First-principles data

[r2SCAN+rVV10 with HSE06 band edges] Fm-3m Al(100) on Pnma Ca2GeO4(100) (remark: this method failed a lab check: a barrier's change between two metals on one substrate): electron barrier = 0.970 eV, hole barrier = 4.48 eV
[r2SCAN with HSE06 band edges] YAs–ZnTe(001) interface (remark: this method failed a lab check: a barrier's change between two contacts on one III–V crystal; this method failed a lab check: a barrier's change between two nitrides or other such compounds on Si or Ge): electron barrier = 0.968 eV, hole barrier = 0.991 eV
[r2SCAN+rVV10 with HSE06 band edges] Ru7B3(0001) (P6_3mc) on a Si3N4(0001) (P6_3/m) substrate (remark: this method failed a lab check: a barrier's change between two metals on one substrate): electron barrier = 4.06 eV, hole barrier = 1.73 eV
[r2SCAN+rVV10 with HSE06 band edges] TiGe2(010) (Fddd) on an Al4C3(0001) (R-3m) substrate (remark: this method failed a lab check: a barrier's change between two metals on one substrate): electron barrier = 1.14 eV, hole barrier = 1.01 eV